[B2GP-PLYP-D3(BJ)//ωB97X-D3(BJ)] loss of one Zr atom from Zr(NH2) to give NH2 in the gas phase (remark: not checked against measurements; a ground state's spin is unsure; spin-contaminated; an atom's spin-orbit lowering may be too small): bond dissociation energy at 0 K = 3.93 eV